{"formula": "SrMn5O6 (strontium manganese oxide)", "sg": "P31m, #157", "xc": "the learned potential PET-OMATPES", "E(lowest other structure found) − E(crystal) from an ML potential at its own optimized geometries [meV atom⁻¹]": 23}